{"formula": "orthorhombic BaTa2O6 (barium metatantalate)", "sg": "No. 55", "xc": "AM05", "computed smallest direct gap [eV]": 3.510, "lab value": "BaTa2O6 (tetragonal, P4/mbm): band gap = 3.8 eV"}
{"formula": "tetragonal AgIn3Sb2Te2", "sg": "No. 115", "case": "+1% biaxial strain parallel to (001)", "xc": "HSE", "computed smallest direct gap [eV]": 0.406}